First-principles data

Calculations on the reaction Ru(EtCp)(dmpd)* → Ru(EtCp)* + dmpd* on Ru(0001) precovered with 1.3 dmpd per nm² (1.59 nm² cell, dmpd: 2,4-dimethylpentadienyl) with harmonic transition-state theory on rev-vdW-DF2 (remark: this method missed its lab check on clean surfaces' barriers; only an estimate, as no saddle converged; may be too fast, as any rise to the separated fragments isn't counted) yield a log10(k_f/s⁻¹) at 200 °C of 1.8, a log10(k_f/s⁻¹) at 300 °C of 3.5 and a log10(k_f/s⁻¹) at 400 °C of 4.7.
Calculations on an O atom (bonded to 2 Ga and 1 Zn; 3.97 Å from the defect) at interstitial H (charge -1; as H on metal; nearest metals In at 1.9 Å, In at 2.1 Å, In at 2.8 Å, In at 2.8 Å and Zn at 2.9 Å) in low-density amorphous InGaZnO4 (4.75 g/cm³) with r²SCAN (remark: such values missed their lab check; a learned potential made the glass; the structure isn't a minimum in HSE06; usually not the lowest form at this charge) yield a ¹⁷O NMR quadrupolar coupling parameter C_Q of 5.39 MHz and an electric field gradient asymmetry parameter of 0.49.